Computed values

## Pt2AgGa [P4/mmm]
r²SCAN results
bulk modulus: 177 GPa

## Hf5Ga2C3 [R-3m]
r²SCAN results
cell volume per atom: 15.5 Å³ per atom

## PbLa2Si2 [Cmmm, No. 65]
r²SCAN+rVV10 results
E_f: -0.79 eV per atom

## SrMo2O16P4 [P2_1/c, No. 14]
HSE06 results
calculated band-gap energy: 3.20 eV

## Cu2SrGeS4 [I-42m, No. 121]
perturbation theory (r²SCAN) results
AMSET input high-frequency relative permittivity: 7.0

## FePSe [P2_1/c, No. 14]
r²SCAN results
E_f: -0.27 eV per atom

## CaIrO3-type Fe2O3
r²SCAN+U results
total magnetic moment per atom: 0.00 μB/atom
expt.: Fe2O3 (γ (spinel structure), Fd-3m): saturation moment per atom 0.472 μB (1.3 to 4.2 K, ballistic magnetisation)

## HfTl2Te3 [P2_1/m, No. 11]
HSE06 results
calculated lowest direct bandgap: 0.59 eV
calculated band-gap energy (incl. SOC): 0.38 eV